First-principles data

[r²SCAN+rVV10] Tl4Y3NpSe8 [R-3m, rhombohedral]: electrons per atom (filled shells, Tl 6s) = 1.9, band centre from the valence band top (filled shells, Tl 6s) = -5.07 eV, electrons per atom (filled shells, Tl 6p) = 0.9, electrons per atom (filled shells, Y 4d) = 1.8, electrons per atom (filled shells, Np 6d) = 2.0, electrons per atom (filled shells, Np 5f) = 4.2
[r²SCAN+rVV10] K2SrGaBr5 [Cmc21, orthorhombic]: field gradient Vzz (Sr) = 2.02 ×10²¹ V/m², field gradient's asymmetry (Sr) = 0.70, quadrupole coupling size (Sr) = 14.9 MHz, highest NQR line (Sr) = 2.38 MHz, field gradient Vzz (Ga) = -3.75 ×10²¹ V/m², field gradient's asymmetry (Ga) = 0.24
[DFT (r2SCAN)] Li8CeSe6 [R-3, rhombohedral]: mean Bader charge (Li) = 0.89 e, mean Bader charge (Ce) = 1.87 e, mean Bader charge (Se) = -1.49 e
[DFT (r2SCAN)] Rh2SnSi [P21/c]: colour CIELAB (L*) = 74, colour CIELAB (a*) = -1, colour CIELAB (b*) = 1, colour CIELAB (C*) = 1
[DFT (r2SCAN)] Sr2AgGa [P4/mmm, tetragonal]: states at the Fermi level = 0.70 per eV per atom
[DFT (r2SCAN)] La5Ni6Al11 [Cmmm, orthorhombic]: mean Bader charge (La) = 1.27 e, mean Bader charge (Ni) = -1.92 e, mean Bader charge (Al) = 0.47 e
[DFT (r2SCAN)] Sr2PdCuGa4 [Amm2, orthorhombic]: quadrupole coupling size (Cu) = 11.7 MHz, highest NQR line (Cu) = 6.55 MHz
[DFT (r2SCAN)] Pd2AsSe [P21/c]: states at the Fermi level = 0.46 per eV per atom
[r²SCAN+U] Y2MnCrO6 [P21/c, monoclinic] (remark: elastically unstable): density = 5.69 g/cm³
[DFT (r2SCAN)] La2Ni7Al3 [P2/m, monoclinic]: electrons per atom (filled shells, Al 3p) = 2.4, band centre from the Fermi level (filled shells, Al 3p) = -3.38 eV
[DFT (r2SCAN)] PtSi64 [R-3m, rhombohedral]: bulk modulus = 97 GPa
[DFT (r2SCAN)] YPdPt4Al2 [I4/mmm, tetragonal]: interband ε2 (0.5 eV) = 17, interband ε2 (0.75 eV) = 27, interband ε2 (1 eV) = 27, interband ε2 (1.25 eV) = 22, interband ε2 (1.5 eV) = 29, interband ε2 (2 eV) = 23
[r²SCAN + SOC] Cd3GeCl8 [R-3m, rhombohedral]: valence spin splitting = 0.00 meV, valence spin splitting coefficient α = 0.00 eV Å, conduction spin splitting = 0.00 meV, conduction spin splitting coefficient α = 0.00 eV Å
[r²SCAN shifted to the HSE06 gap] YbTiSbO6 [P312, trigonal]: onset of direct absorption at 1 per μm = 4.62 eV, calculated onset above band gap = 0.08 eV, onset of direct absorption at 10 per μm = 4.67 eV, direct absorption at 589 nm = 0.00 per μm, efficiency of an ideal solar cell 0.5 μm thick by direct absorption = 0.0 %
[r²SCAN+rVV10] CsLi2AcSb2 [P-3m1, trigonal]: electron effective mass = 0.50 electron masses
[DFT (r2SCAN)] CuScS2 [C2/m, monoclinic]: hole mass (at 21° from [101]) = 0.60 m_e, hole mass (at 21° from c) = 0.94 m_e, hole mass (along b) = 1.3 m_e
[r²SCAN+rVV10] C5H3NI2 [Fmm2, orthorhombic]: calculated least direct gap with spin-orbit coupling = 3.40 eV
[DFT (r2SCAN)] TiVGa2 [P4/mmm]: permittivity at 633 nm (ε1) = 3.2, permittivity at 633 nm (ε2) = 19
[r²SCAN+rVV10 shifted to the HSE06 gap] Tl3PrS3 [P21/m, monoclinic]: refractive index at 589 nm (at 39° from c) = 3.04, refractive index at 589 nm (along b) = 3.07, refractive index at 589 nm (at 47° from a) = 3.21
[DFT (r2SCAN)] Y2Cu3AuGe4 [P-4m2]: mean Bader charge (Y) = 1.75 e, mean Bader charge (Cu) = -0.29 e, mean Bader charge (Au) = -0.93 e, mean Bader charge (Ge) = -0.42 e
[DFT (r2SCAN)] LaMg6In4 [P-6m2, hexagonal]: states at the Fermi level = 0.34 per eV per atom
[DFT (r2SCAN)] ScNi5P [P4/mmm, tetragonal]: field gradient Vzz (Sc) = 0.08 ×10²¹ V/m², field gradient's asymmetry (Sc) = 0.00, quadrupole coupling size (Sc) = 0.441 MHz, highest NQR line (Sc) = 0.094 MHz, field gradient Vzz (P) = 2.33 ×10²¹ V/m², field gradient's asymmetry (P) = 0.00
[r²SCAN + SOC] SnSbAsSe [R3m]: valence spin splitting = 20 meV, valence spin splitting coefficient α = 0.19 eV Å, conduction spin splitting = 61 meV
[r²SCAN+rVV10] Ag2SbSe3 [Cmc21]: band centre from the Fermi level (filled shells, Se 4p) = -2.83 eV
[r²SCAN+U+rVV10] FrV2Cl8 [C2/m, monoclinic]: sizes of spin moments (with spin-orbit coupling, V) = 1.32 μB, net spin moment (with spin-orbit coupling) = 3.00 μB per formula unit
[r²SCAN+U] CsCrTiF6 [C2, monoclinic]: electron effective mass = 10.00 electron masses
[r²SCAN+rVV10] CaMgAsI [R-3m, rhombohedral]: energy above hull = 5 meV/atom, cohesive energy = 3.53 eV/atom, density = 3.78 g/cm³, formation energy with spin-orbit coupling = -1.391 eV/atom
[DFT (r2SCAN)] Gd3VO7 [C2221, orthorhombic]: density = 7.27 g/cm³
[r²SCAN+U] NaCoF6 [R-3m, rhombohedral]: distance to the next valence band of its spin = 0.10 eV
[DFT (r2SCAN)] Rb3Na2CuF9 [P-3m1, trigonal]: field gradient Vzz (Na) = -0.29 ×10²¹ V/m², field gradient's asymmetry (Na) = 0.00, quadrupole coupling size (Na) = 0.728 MHz, highest NQR line (Na) = 0.364 MHz, field gradient Vzz (Cu) = -0.07 ×10²¹ V/m², field gradient's asymmetry (Cu) = 0.00
[DFT (r2SCAN)] Sc4IrZn3 [P4/mmm, tetragonal]: magnetic moment = 0.0 μB per atom
[r²SCAN+rVV10] Cs2KScBr6 [Fm-3m, cubic]: nearest neighbours (Sc–Br) = 2.63 Å, nearest neighbours (K–Br) = 3.05 Å, nearest neighbours (Cs–Br) = 4.03 Å